AlCoCu₂Ti (Cmcm) by PBEsol → volume 12 Å3/atom
LaO₄Y (Cm) by HSE06 → volume 14 Å3/atom
Fe3RuGa2 (P1) by r²SCAN → volume 13 Å3/atom
AsFMgO₄Pb (C2/c) by SevenNet-l3i5 (machine-learned potential) → volume 14 Å3/atom